[PBEsol ΔSCF on r2SCAN+rVV10 geometries] hydroxylated α-cristobalite SiO2(101) (single silanols, 4.9 OH/nm²), surface O atom (bonded to H and Si, and to Hf of the adsorbate; level with the adsorbate-free surface's top heavy atom) beside the adsorbed product of the step O-Hf(OiPr)3* + H2O → O-Hf(OH)(OiPr)2* + iPrOH (earlier: Hf(OiPr)4 monomer binds at O-H and loses OiPr as iPrOH), surface coverage 0.61 nm⁻² (remark: its lab check passed, but had no case like this; the product may have lower forms): binding energy Eb of the oxygen 1s level with respect to the vacuum level of the surface without adsorbates (calibrated to one measured line) = 539.31 eV, XPS chemical shift of O 1s from the substrate component = 1.37 eV